{"formula": "amorphous oxide of Ga and Zn in the atomic ratio 5:1", "case": "Ga atom (bonded to 5 O; 3.78 Å from the defect) at an O vacancy (charge +2; the missing O was bonded to 2 Ga and 1 Zn; nearest metals Ga at 1.6 Å, Ga at 2.4 Å, Zn at 2.8 Å, Ga at 3.4 Å and Ga at 3.6 Å)", "xc": "LAK on r2SCAN geometries", "remark": "such values missed their lab check; a learned potential made the glass", "⁷¹Ga QCC (C_Q) [MHz]": -30.6}
{"formula": "amorphous oxide of Ga and Zn in the atomic ratio 1:1", "case": "Ga atom (bonded to 4 O; 3.03 Å from the defect) at an O vacancy holding two H (charge +2; as one H on metal and a hydroxyl; the missing O was bonded to 2 Ga and 1 Zn; nearest metals Zn at 1.7 Å, Ga at 1.8 Å, Ga at 3.0 Å, Ga at 3.1 Å and Ga at 3.6 Å)", "xc": "HSE06 on r2SCAN geometries", "remark": "such values missed their lab check; a learned potential made the glass; includes a lasting rearrangement of the glass", "⁷¹Ga QCC (C_Q) [MHz]": -18.5}